polar orthorhombic (Pca21) ZrO2 with Al on 6.25% of the cation sites and compensating vacancies on 1.56% of the O sites, clamped to the polar phase's (001) plane at +3% biaxial strain, in its own lowest orientation, one quasi-random Zr30Al2O63 cell by LDA (remark: not checked against measurements) => shortest pseudocubic lattice parameter 4.897 Å, intermediate pseudo-cubic cell parameter 5.150 Å, largest pseudocubic lattice parameter 5.345 Å